r2SCAN and r2SCAN+rVV10 gives NSe$_{2}$ (P1) (remark: signs depend on the cell's orientation) an electro-optic coefficient r$_{42}$ of -0.21 pm/V, an electro-optic coefficient r$_{11}$ of -0.16 pm/V, an electro-optic coefficient r$_{13}$ of -0.12 pm/V, an electro-optic coefficient r$_{62}$ of -0.10 pm/V, an electro-optic coefficient r$_{23}$ of -0.04 pm/V and an electro-optic coefficient r$_{21}$ of -0.02 pm/V.